{"compound": "α-cristobalite SiO2(101) with 4.9 single silanols per nm²", "system": "O atom (in C4H13N2O3Si; bonded to 2 O) of the adsorbed product of the step O-SiH(NMe2)2* + O3 → O-Si(NMe2)2(OOOH)* (earlier: SiH(NMe2)3 binds at O-H and loses NMe2 as HNMe2), coverage 0.61 per nm²", "method": "r2SCAN+rVV10", "remark": "the product may have lower forms", "shortest O–O bond length [Å]": 1.41, "longest O-O bond distance [Å]": 1.47, "height z (z = 0 at the top heavy atom of the adsorbate-free surface) [Å]": 2.3}